Ti<sub>2</sub>HfBa<sub>3</sub>O<sub>9</sub> (Pmm2), biaxially strained by -2.4% in the (100) plane; PBE; mean electron mass: 1.09 m_e
Ta<sub>2</sub>O<sub>5</sub> (Pbam), strained +2.4% in shear between [100] and [010]; PBE; mean electron mass: 0.72 m_e
Sc2In3GaN6 (Cm), -1.2% biaxial strain in the (001) plane; PBEsol; mean electron mass: 0.22 m_e
TaLaO<sub>2</sub>S<sub>2</sub> (R-3m); PBEsol; mean electron mass: 0.41 m_e
rutile GeO<sub>2</sub>, biaxially strained by +1% in the (001) plane; PBEsol; mean electron mass: 0.23 m_e
ordered Hf<sub>0.5</sub>Zr<sub>0.5</sub>O<sub>2</sub> (Pc), +1.6% [010] uniaxial strain; SCAN (remark: doubtful); mean electron mass: 2.01 m_e
ordered InP<sub>0.8</sub>As<sub>0.2</sub> (I-4m2), biaxially strained by -0.75% in the (001) plane; PBE+D4; mean electron mass: 0.03 m_e
GaB5N4P2 (Cm); PBE+D3; mean electron mass: 0.84 m_e